{"formula": "Pd_1 on Ru(101̄0)", "xc": "transition-state theory on RPBE with PBEsol's prefactor", "remark": "the same calculation in r2SCAN+rVV10 missed its lab check on barriers; the program warned about an electronic state; the slab's magnetism may be an artefact", "jump rate per path in the next-easiest direction after the easiest at 25 °C [s⁻¹]": 7e-05, "jump rate per path in the next-easiest direction after the easiest at 100 °C [s⁻¹]": 0.14, "jump rate per path in the next-easiest direction after the easiest at 250 °C [s⁻¹]": 860, "jump rate per path in the next-easiest direction after the easiest at 400 °C [s⁻¹]": 110000}